* Hf4S2Se5Te (space group P3m1), neutral S vacancy (site 1 of 2), 48-atom cell: rev-vdW-DF2 average DOS within approximately ±0.4 eV of the Fermi level 0.246 states/eV per atom
* GaAl2N2As (space group P1, No. 1): HSE12s average DOS within approximately ±0.4 eV of the Fermi level 0.036 states/eV per atom